DFT results

amorphous In-Ga-Zn oxide (In:Ga:Zn = 5:1:6), Zn atom (neighbours O at 1.97, 1.97, 1.98 and 2.01 Å; nearest metal Zn at 2.84 Å; 2.41 Å from the defect) at interstitial H (charge +1; as a hydroxyl; nearest metals Zn at 2.4 Å, In at 2.5 Å, In at 2.6 Å, In at 2.7 Å and In at 3.0 Å) by LAK ΔSCF on r2SCAN geometries (remark: not checked against measurements; a learned potential made the glass; the structure isn't a minimum in HSE06; without the cell's charged background, about 0.2 eV higher per unit of positive charge) -> zinc 2p core-level binding energy minus its mean value in the film without defects 0.27 eV
amorphous GaZnO_x (Ga/Zn = 1/5), Zn atom (neighbours O at 1.77 and 1.80 Å; nearest metal Zn at 2.86 Å; 2.45 Å from the defect) at an O vacancy (charge +2; the missing O was bonded to 1 Ga and 2 Zn; nearest metals Ga at 1.8 Å, Zn at 2.1 Å, Zn at 2.5 Å, Zn at 3.2 Å and Zn at 3.6 Å) by r2SCAN ΔSCF (remark: not checked against measurements; a learned potential made the glass; without the cell's charged background, about 0.2 eV higher per unit of positive charge) -> zinc 2p core-level binding energy minus its mean value in the film without defects 1.11 eV
amorphous In-Zn oxide (In:Zn = 1:2), Zn atom (neighbours O at 1.86, 1.88 and 1.93 Å; nearest metal Zn at 2.86 Å; 2.34 Å from the defect) at an O vacancy (charge +2; the missing O was bonded to 2 In and 2 Zn; nearest metals Zn at 2.1 Å, Zn at 2.3 Å, In at 2.4 Å, In at 2.4 Å and Zn at 2.8 Å) by LAK ΔSCF on r2SCAN geometries (remark: not checked against measurements; a learned potential made the glass; includes a lasting rearrangement of the glass; without the cell's charged background, about 0.2 eV higher per unit of positive charge) -> zinc 2p core-level binding energy minus its mean value in the film without defects 0.82 eV
a-In–Ga–Zn–O with cation ratio In:Ga:Zn = 1:3:6, Zn atom (neighbours O at 1.93, 2.00 and 2.01 Å; H at 1.64 Å; nearest metal Zn at 2.93 Å; 1.64 Å from the defect) at an O vacancy holding one H (charge +1; as H on metal; the missing O was bonded to 4 Zn; nearest metals Zn at 1.8 Å, Zn at 2.1 Å, Zn at 2.7 Å, Zn at 2.8 Å and Ga at 3.5 Å) by HSE06 ΔSCF on r2SCAN geometries (remark: not checked against measurements; a learned potential made the glass; without the cell's charged background, about 0.2 eV higher per unit of positive charge) -> zinc 2p core-level binding energy minus its mean value in the film without defects 0.24 eV